First-principles data

Crystal	Space group	Method	Result
half-Heusler NbFeSb	-	MACE-MPA-0+D3(BJ) (machine-learned potential)	volume 17 Å³ per atom
Al₄AsN₃	Cm	MACE-MPA-0 (machine-learned potential)	formation energy -0.9 eV per atom